Simulation summary

Calculations on Bi$_{2}$OS$_{2}$ (space group Ibam) with r2SCAN+D3(BJ) yield an average volume per atom of 22 Å^3/atom.